{"formula": "gaseous TaH2F⁻", "case": "quartet, anion of: fluorodihydridotantalum", "xc": "ωB97X-D3(BJ)", "remark": "a ground state's spin is unsure", "Ta-H distance (center to ligand) [Å]": 1.841, "Ta-F distance [Å]": 1.937, "F-Ta-H angle [degrees]": 116, "H-Ta-H angle [degrees]": 105}